We ran AM05 on Sc2Ti2GaGe (P4mm) (1 + 1 superlattice) and found that its optical reflectivity at a wavelength of 589 nm is 52.42 %, its refractive index at 589 nm is 2.810, its Im(ñ) at 589 nm is 3.018, its refractive index at 193 nm is 1.595 and its Im(ñ) at 193 nm is 2.671. When cubic zirconium disulfide (ZrS2) (Fm-3m) is calculated with LDA, the optical reflectivity at a wavelength of 589 nm is 38.14 %, the refractive index at 589 nm is 3.781, the Im(ñ) at 589 nm is 1.261, the refractive index at 193 nm is 1.055 and the Im(ñ) at 193 nm is 1.830. Measurements on ZrS2 (P-3m1) find a refractive index of 1.74 (at 589 nm, least principal value). We ran LDA on hexagonal ZrTiTe2 (P-6m2) (1/1 superlattice) and found that its optical reflectivity at a wavelength of 589 nm is 43.46 %, its refractive index at 589 nm is 3.317, its Im(ñ) at 589 nm is 2.198, its refractive index at 193 nm is 1.654 and its Im(ñ) at 193 nm is 2.253. When monoclinic Ni2PdPtSi2 (P2_1/m) (2/2 superlattice) is calculated with r²SCAN, the optical reflectivity at a wavelength of 589 nm is 53.68 %, the refractive index at 589 nm is 3.098, the Im(ñ) at 589 nm is 3.155, the refractive index at 193 nm is 1.787 and the Im(ñ) at 193 nm is 1.936. We ran PBEsol on BaSiGe (P2/c) (2 + 2 superlattice) and found that its optical reflectivity at a wavelength of 589 nm is 47.61 %, its refractive index at 589 nm is 3.713, its Im(ñ) at 589 nm is 2.477, its refractive index at 193 nm is 0.722 and its Im(ñ) at 193 nm is 2.099. When tetragonal MnOF2 (P4/mmm) is calculated with PBEsol, the optical reflectivity at a wavelength of 589 nm is 20.51 %, the refractive index at 589 nm is 1.517, the Im(ñ) at 589 nm is 1.140, the refractive index at 193 nm is 1.179 and the Im(ñ) at 193 nm is 0.513. We ran r²SCAN on orthorhombic TaTiW2 (Pmmm) (3/3 superlattice) and found that its optical reflectivity at a wavelength of 589 nm is 43.62 %, its refractive index at 589 nm is 2.753, its Im(ñ) at 589 nm is 2.334, its refractive index at 193 nm is 1.271 and its Im(ñ) at 193 nm is 3.128. When trigonal Hg3ZnS2Te2 (P3m1) is calculated with TASK, the optical reflectivity at a wavelength of 589 nm is 24.93 %, the refractive index at 589 nm is 2.938, the Im(ñ) at 589 nm is 0.382, the refractive index at 193 nm is 2.160 and the Im(ñ) at 193 nm is 1.101.